amorphous indium gallium oxide with an atomic In:Ga ratio of 1:5, O atom (neighbours Ga at 1.80 Å (which has 4 O), Ga at 1.93 Å (5 O), Ga at 1.93 Å (4 O); 3.21 Å from the defect) at interstitial H (charge -1; as H on metal; nearest metals Ga at 1.5 Å, Ga at 2.3 Å, Ga at 2.9 Å, Ga at 3.3 Å and In at 3.4 Å) by HSE06 on r2SCAN geometries (remark: such values missed their lab check; a learned potential made the glass; usually not the lowest form at this charge) → quadrupole coupling C_Q of ¹⁷O 5.57 MHz, field-gradient asymmetry η 0.80
amorphous indium gallium zinc oxide with an atomic ratio of In:Ga:Zn = 1:2:1, O atom (bonded to 1 In, 1 Ga and 1 Zn at 1.80 to 2.07 Å), quenched structure 5, no defects by HSE06 on r2SCAN geometries (remark: such values missed their lab check; a learned potential made the glass) → quadrupole coupling C_Q of ¹⁷O -5.38 MHz
amorphous InGaZnO4 (cooled at 3 K/ps), O atom (neighbours Ga at 1.96 Å (which has 4 O), In at 2.09 Å (5 O), In at 2.17 Å (5 O), Zn at 2.25 Å (5 O); 1.8 Å from the defect) at an O vacancy (charge +2; the missing O was bonded to 2 In and 1 Ga; nearest metals In at 2.0 Å, Ga at 2.1 Å, Ga at 2.5 Å, In at 2.7 Å and Ga at 3.3 Å) by HSE06 on r2SCAN geometries (remark: such values missed their lab check; a learned potential made the glass) → quadrupole coupling C_Q of ¹⁷O -3.00 MHz, field-gradient asymmetry η 0.34
amorphous gallium zinc oxide with an atomic Ga:Zn ratio of 2:1, O atom (bonded to 2 Ga and 2 Zn; 2.21 Å from the defect) at an O vacancy with two H 3.4 and 5.8 Å away (charge +2; as one H on metal and a hydroxyl; the missing O was bonded to 2 Ga and 1 Zn; the metals nearest to the vacant site are Ga at 1.7 Å, Ga at 2.0 Å, Zn at 2.2 Å, Ga at 3.3 Å and Zn at 3.4 Å) by HSE06 on r2SCAN geometries (remark: such values missed their lab check; a learned potential made the glass; includes a lasting rearrangement of the glass) → quadrupole coupling C_Q of ¹⁷O 2.71 MHz